{"compound": "c-Si", "system": "complex of In on a lattice site and Ga on a lattice site (InSi–GaSi), most stable configuration of each charge state", "method": "HSE06", "remark": "the pair may not be bound", "E(-1/-2) - E_VBM [eV]": 1.10, "pressure coefficient of ε(-1/-2) − EV [meV/GPa]": -3, "∂(E_CBM − ε(-1/-2))/∂P [meV/GPa]": -15}